Computed values

1. Fe1 Pt5 Zn4(110) surface in P4/mmm, 4.0 Å film: PBEsol+SOC work function 4.96 eV
2. As2 Cd1 Ge1 in Cm: PET-OMAD-S (machine-learned potential) volume 25.7 Å³/atom
3. Ba3 Ir1 O7 in P4/mbm: SevenNet-0 (machine-learned potential) lowest optical phonon at the zone centre (negative if imaginary) -60.67 cm⁻¹
4. TaNiGa in P-6m2, (11-20) surface, 10.3 Å film: optPBE-vdW density of states within about 0.2 eV of the Fermi level 0.828 states/eV per atom
5. In3 Pd2 Pt1 Y3 in P31m, neutral vacancy on the yttrium sublattice (VY), 27-atom cell: HSE06 hybrid DFT density of states within about 0.4 eV of the Fermi level 0.530 states/eV per atom
6. Ge1 O6 Si1 Sn1 in P312, neutral lithium interstitial defect (Li(i)), 27-atom cell: BLYP+D3(BJ) calculated widest gap near the Fermi level 2.181 eV, calculated gap between filled and empty levels 0.000 eV
7. As1 Fr1 Zn1 in P-6m2: HSE06 hybrid DFT lattice constant a 4.294 Å, lattice constant c 6.041 Å, density 6.255 g/cm³, mean distance to the nearest neighbour 2.955 Å, shortest distance between two atoms 2.479 Å
8. C2 O6 Rb1 Tl1 in R-3, neutral vacancy on the rubidium sublattice (VRb), 40-atom cell, from the pure elements: r2SCAN meta-GGA formation energy 5.39 eV